SCAN+rVV10 predicts that the (11-20) surface of hexagonal Li2Ba2PSb (P-6m2) (slab thickness = 9.4 Å) has an electron affinity of 2.03 eV.
HLE17 gives Te_S (site 1 of 3) in a sheet of ordered PtS1.5Se0.5 (dopant: Te, 8.33%) (remark: doubtful) an electron affinity of 5.62 eV.
r2SCAN+D3(BJ) gives a sheet of ThNAt (P4/nmm) (1 layer) an electron affinity of 2.79 eV.
HSE06 hybrid DFT gives the (100) surface of tetragonal ordered Mg0.8Zn0.2Se (I-4m2) (slab thickness = 8.3 Å) an electron affinity of 3.25 eV.
r2SCAN-L gives the (110) surface of monoclinic MgZnSi2O6 (C2/c) (slab thickness = 12.9 Å) an electron affinity of 3.31 eV.
BEEF-vdW gives neutral Lu_Sc in a sheet of LuScS2Br2 (36-atom host supercell) (remark: doubtful) an electron affinity of 4.62 eV.
HSE06 hybrid DFT gives the (100) surface of β-RbCrCl3 (slab thickness = 18.0 Å) (remark: not the ground state) an electron affinity of 2.06 eV.
r2SCAN meta-GGA predicts that a 2D sheet of Sc2Sb2Se3Te3 (remark: doubtful) has an electron affinity of 4.10 eV.
PBEsol+D3 gives a film, in (010) orientation, of ordered Mg0.2Cd0.8Se (around 9 Å thick, {110} surface in the parent cubic setting) an electron affinity of 4.25 eV.
rVV10 predicts that a 2D sheet of rhombohedral Te2As2Se (R-3m) (1L) has an electron affinity of 4.40 eV.
PBEsol+D3(BJ) gives the (100) surface of monoclinic SrIn2I4 (C2/m) (slab thickness = 12.2 Å) an electron affinity of 3.26 eV.
r2SCAN+rVV10 predicts that the (100) surface of tetragonal YScInN3 (P4/nmm) (slab thickness = 9.9 Å) has an electron affinity of 3.10 eV.
HISS+SOC gives the (11-20) surface of BaGaGeH (P3m1) (4.3 Å film) an electron affinity of 2.74 eV.
rVV10 predicts that a 2D sheet of monoclinic tungsten dioxydichloride (Cc) (1L) has an electron affinity of 6.01 eV.
r2SCAN+D3(BJ) predicts that a 2D sheet of hexagonal nickel(IV) oxide (P63mc) (1L) has an electron affinity of 6.91 eV.
PBEsol+D3(BJ) gives the (100) surface of orthorhombic InAl4P2As3 (Imm2) (slab thickness = 6.0 Å) an electron affinity of 5.00 eV.
DFT (PBEsol) predicts that the (001) surface of orthorhombic lead(IV) oxide (Pnma) (slab thickness = 5.6 Å) has an electron affinity of 7.17 eV.
HSE06 hybrid DFT gives the (100) surface of Na2SrCoO4 (I-4) (5.7 Å film) an electron affinity of 3.46 eV.
r2SCAN+D4 predicts that the (11-20) surface of BaBi2O6 (P-31m) (11.2 Å film) has an electron affinity of 5.70 eV.
SCAN+rVV10 predicts that neutral Zr_Ti in a sheet of ordered Zr0.25Ti0.75Se2 (36-atom host supercell) has an electron affinity of 5.45 eV.
DFT (PBEsol) predicts that the (001) surface of Rb2MgCl2Br2 (I4/mmm) (8.4 Å film) has an electron affinity of 1.58 eV.
HSE06@PBE gives the (001) surface of scheelite-type calcium molybdenum oxide (slab thickness = 5.7 Å) an electron affinity of 3.01 eV.
HSEsol predicts that the (10-10) surface of Pb6Se5Te (P-3m1) (7.5 Å film) has an electron affinity of 4.09 eV.
DFT-LDA predicts that the (10-10) surface of hexagonal MgCuP (P63mc) (slab thickness = 6.8 Å) has an electron affinity of 4.58 eV.